DFT results

When the Hg_{In} defect (next to 2 Ir) in In4IrBa (Pmma, No. 51) (site fraction 1/16) is calculated with DFT (PBEsol), the substitution energy is 0.44 eV.
We ran DFT (LDA) on Sc substituting for Zr in Zr3Au2Al (Fd-3m) (1 in 12) (remark: doubtful: it includes the strain energy of another functional's geometry) and found that its substitution energy is -0.38 eV.
When Ag substituting for Rh in V3RhAu (I4mm) (1 in 5) is calculated with hybrid DFT (HSE06), the substitution energy is 1.73 eV.
When the Pd_{Ru} defect in Sn2Ru (I4/mcm, No. 140) (site fraction 1/8) is calculated with mBEEF (remark: doubtful: it includes the strain energy of another functional's geometry), the substitution energy is -0.98 eV.
When the Se_{N} defect in Ti2N (dititanium nitride) (P-3m1, No. 164) (site fraction 1/9) is calculated with DFT (PBEsol), the substitution energy is 4.01 eV.
We ran LAK on the Si_{Ga} defect (site 1 of 2) in AlGaInP3 (Pm, No. 6) (site fraction 1/4) (remark: doubtful: it includes the strain energy of another functional's geometry) and found that its substitution energy is 2.02 eV.
When Ge substituting for Cu in chalcopyrite CuGaTe2 (I-42d) (1 in 16) is calculated with DFT (r2SCAN) (remark: doubtful), the substitution energy is 2.36 eV.
When Pt substituting for Ni in TiNiAl5 (P4/mmm) (1 in 4) is calculated with DFT (PBEsol), the substitution energy is -0.71 eV.
When the Si_{Ge} defect in Cu3LaGe2 (P6_3/mmc, No. 194) (site fraction 1/12) is calculated with PET-OMat-S (machine-learned potential), the substitution energy is -0.03 eV.
We ran hybrid DFT (HSE06) on the Ge_{N} defect (next to 3 Ca, 2 Hf and 1 Zr) in Zr2HfCa3N6 (C2/m, No. 12) (site fraction 1/18) (remark: doubtful: it includes the strain energy of another functional's geometry) and found that its substitution energy is 6.53 eV.
We ran PET-OMat-S (machine-learned potential) on Cu substituting for Fe in FeCo5 (P-62m) (1 in 6) and found that its substitution energy is 0.31 eV.
We ran r2SCAN+rVV10 on Cr substituting for Zn in Cu2ZnSnS4 (I-42m) (1 in 5) and found that its substitution energy is 0.75 eV.
When the Si_{Al} defect in AlInO2 (R-3m, No. 166) (site fraction 1/7) is calculated with DFT (r2SCAN) (remark: doubtful), the substitution energy is 1.61 eV.
When the N_{O} defect in cubic Rh2CuO4 (site fraction 1/16) is calculated with SevenNet-0 (machine-learned potential), the substitution energy is 2.73 eV.
When the Ge_{In} defect (site 2 of 3) in In3PAs2 (P2_1, No. 4) (site fraction 1/12) is calculated with PBEsol+D3 (remark: doubtful: it includes the strain energy of another functional's geometry), the substitution energy is 0.92 eV.
When the F_{O} defect (next to 3 Lu) in ScLuLa2O6 (P-6m2, No. 187) (site fraction 1/24) is calculated with r2SCAN+D3(BJ)-ATM (remark: doubtful: the cell, or its vacuum, may be too small for this result), the substitution energy is 0.85 eV.
We ran r2SCAN+SOC on Br substituting for Te in La3Te4 (I-43d) (1 in 16) (remark: doubtful: it includes the strain energy of another functional's geometry) and found that its substitution energy is -0.04 eV.
We ran DFT (PBEsol) on the Ni_{Ir} defect (next to 10 Ir and 2 Mn) in Ir8Mn (I4/mmm, No. 139) (site fraction 1/24) and found that its substitution energy is 0.28 eV.
When the Si_{P} defect in Au2Ba4AsP (P2/m, No. 10) (site fraction 1/4) is calculated with AM05 (remark: doubtful: it includes the strain energy of another functional's geometry), the substitution energy is 2.58 eV.
We ran DFT (PBEsol) on the Au_{Ag} defect in AgPtNb6 (Pm-3, No. 200) (site fraction 1/4) and found that its substitution energy is -1.13 eV.
We ran optB88-vdW on the Sb_{Te} defect (site 4 of 5) in Pt5S2Se3Te5 (P3m1, No. 156) (site fraction 1/15) (remark: doubtful: it includes the strain energy of another functional's geometry) and found that its substitution energy is 0.16 eV.
We ran hybrid DFT (HSE06) on the Zn_{Cu} defect (9-fold site) in Cu3KSe2 (C2/m, No. 12) (site fraction 1/18) (remark: doubtful: it includes the strain energy of another functional's geometry) and found that its substitution energy is 0.96 eV.
We ran BEEF-vdW on the N_{O} defect (site 1 of 4) in ZnCuP2O7 (C2, No. 5) (site fraction 1/28) (remark: doubtful: it includes the strain energy of another functional's geometry) and found that its substitution energy is 4.32 eV.
When the Pb_{Nb} defect in A15 PtNb3 (site fraction 1/24) is calculated with DFT (LDA) (remark: doubtful: it includes the strain energy of another functional's geometry), the substitution energy is 1.19 eV.